DFT results

At the rVV10 level, N (P42/mnm) (under 4 GPa pressure) shows a volume of 14.2 Å3/atom.

According to DFT-r2SCAN, PbGe7SeTe7 (Cm) has a volume of 28.7 Å3/atom.

At the PET-OMat-S (machine-learned potential) level, Ti2PSb (P63/mmc) (+1% uniaxial strain along [11-20]) shows a volume of 18.2 Å3/atom.

At the DFT-r2SCAN level, NaLi2AcSb2 (P-3m1) shows a volume of 26.0 Å3/atom.